DFT results

Calculations on Mg7 O8 Sr1 (No. 156) with MACE-MPA-0+D3(BJ) (machine-learned potential) yield a C44 of 40.69 GPa, a ν (Hill average) of 0.353, a longitudinal sound velocity v_l (polycrystalline) of 7.021 km s⁻¹, a transverse wave speed c_T in a polycrystalline solid of 3.346 km s⁻¹ and a Debye temperature from elastic wave velocities of 477.7 K. Calculations on Cr1 Ga1 S3 (No. 36) with optPBE-vdW yield a calculated band gap E_g of 1.1 eV. Calculations on Cd1 Fr2 H4 (No. 139) ([001]–[110] shear strain: +1.8%) with PET-MAD-S 1.6+D3(BJ) (machine-learned potential) (remark: doubtful: it relaxed to a cell whose proportions differ from the given one's by over 8%; without LO-TO splitting) yield a maximum zone-center phonon frequency (no LO-TO splitting) of 1177 cm^-1. Calculations on Ag1 Cd1 Y2 (No. 225) with DFT-LDA yield a DOS within ~0.2 eV of E_F of 0.958 states/eV per atom, a mean Fermi velocity ⟨v_F⟩ of 3.363 10⁵ m/s, a G_Hill of 26.07 GPa, an E_Hill of 70.22 GPa, a C11 of 95.08 GPa and a C12 of 67.15 GPa. Calculations on Br1 I2 Li2 Na1 (No. 139) (pressurized to 3 GPa) with AM05 yield a frequency of the lowest Γ-point optical mode (negative values denote imaginary frequencies) of 47.55 cm^-1, a direction-averaged optical dielectric constant of 3.953, a n_∞ (orientational average) of 1.988 and a refractive index difference n_e − n_o of -0.029. Calculations on Pb3Ge2SeTe4 (R3m) (on the lattice of Pb3Sn2SeTe4) with GGA-PBEsol yield an average nearest-neighbor distance of 3.048 angstrom and a mean bond length between the Ge site and its 6 nearest neighbours of 3.067 angstrom. Calculations on V1 W1 (No. 221) with GGA-PBEsol yield an electron-phonon coupling constant λ of 0.417 and an electronic mean free path at T = 300 K of 10.67 nm. Calculations on Co1 Cu1 Ti2 (No. 44) with GGA-PBEsol yield an incompressibility of 159 GPa.